TASK on r²SCAN geometries run on I-doped CdTe (F-43m, 4.5×10²⁰ cm⁻³, 3.12% of Te sites substituted), periodically repeated neutral impurity, at the pure host's r2SCAN+rVV10 lattice constants, SOC not included (remark: not checked against measurements; the sampled k-points may miss some valleys) finished: Fermi energy measured from the bottom of the conduction band = 0.872 eV
HSE06 on r²SCAN geometries run on Cl-doped ZnSe (F-43m, 6.9×10²⁰ cm⁻³, 3.12% of Se sites substituted), neutral dopants in a periodic supercell, undoped r2SCAN lattice parameters, without SOC (remark: not checked against measurements; the sampled k-points may miss some valleys) finished: Fermi energy above the conduction band edge for jellium doping of the pure host to the same electron density = 1.217 eV
TASK on r²SCAN geometries run on SnO2 (P42/mnm) with I on 1.04% of the O sites (5.7×10²⁰ cm⁻³), periodic array of neutral dopants, at the undoped r2SCAN lattice, site symmetry m, no spin-orbit coupling (remark: not checked against measurements; another form is close in energy, and other methods may prefer it) finished: Fermi energy above the conduction band edge for jellium doping of the pure host to the same electron density = 0.829 eV